{"formula": "vacuum-separated ZrO2 (001) slab containing 6 cation planes and constructed from the tetragonal structure (space group P42/nmc)", "case": "indexed on a 3.6 × 3.6 × 5.2 Å cell, with 1 × (O replaced by 2 Cl) on each face per 26 Å² cell", "xc": "r2SCAN on r2SCAN+rVV10 geometries", "remark": "not checked against measurements; it may have no barrier to the lower form; only metastable", "surface energy (mean of both faces, relative to the crystal and free HCl and H2O at 0 K) [J m-2]": 1.25, "energy with respect to the bulk monoclinic (P21/c) phase and isolated HCl and H2O molecules at 0 K [meV per cation]": 416.9, "oxygen-to-chlorine substitution energy of the bare film per O replaced by 2 Cl (reactant HCl, byproduct H2O, negative if favorable) [eV]": -0.210, "absolute vacuum-level difference between the two surfaces [eV]": 0.00}
{"formula": "a free-standing (100) film of 6 cation layers cut from monoclinic (P21/c) HfO2", "case": "at -3% biaxial strain, bare", "xc": "HSE06 on r2SCAN+rVV10 geometries", "remark": "not checked against measurements", "surface energy (mean of both faces, relative to the equally strained crystal) [J m-2]": 1.91, "ΔE vs. unstrained bulk m-phase (P21/c) [meV per cation]": 596.2, "E_bulk(parent crystal, same strain) − E_bulk(monoclinic P21/c, unstrained) [meV per cation]": 88.5, "absolute vacuum-level difference between the two surfaces [eV]": 0.00}